First-principles data

clean β-Ga₂O₃ (010) surface, ordered monolayer of the phosphonic acid C10H6F17O3P (R-PO(OH)2 → RPO3H* + H*, R = 1H,1H,2H,2H-perfluorodecyl, H* on a surface anion), 1.46 molecules per nm², 1 per cell by BEEF-vdW on rev-vdW-DF2 geometries (remark: this kind of calculation missed its lab check; such changes were mostly too negative; protons moved, so the layer isn't quite the equation's product) → change in work function on coating (the step in the vacuum level, with no band bending) -0.27 eV
lone Si ad-atom directly on InAs(110), with no layer in between by r²SCAN+rVV10 (remark: this method missed its lab check on barriers; a lower site may have been missed; the adatom is metastable, as it's lower once it enters or rearranges the surface) → hopping diffusion barrier in the easiest direction 0.614 eV, hopping diffusion barrier in the second easiest direction 1.017 eV
aqueous cleavage of the Si-O bond of SiF2-O in the ring SiF2O(SiH2O) (a cluster model of strained SiO2) by F⁻, 3 further explicit waters, etchant at 1 mol/L, associative path by r²SCAN-D4/SMD//B3LYP-D4 (remark: this method missed its lab check; the change with temperature is unreliable; rough, as its top isn't a saddle) → log10 of the Eyring rate per bond in s⁻¹ (80 °C, 1 mol/L of etchant) 6.9
bare Cu(111) surface, band of the symmetric Mo-O stretch of O bonded to Cu and Mo (one mode per cell) at the reacting site after the step MoO2Cl2 → MoO2Cl* + Cl*, 0.9 nm² cell by rev-vdW-DF2 (remark: such values missed their lab check in r2SCAN+rVV10; the product may have lower forms) → harmonic wavenumber 866 cm-1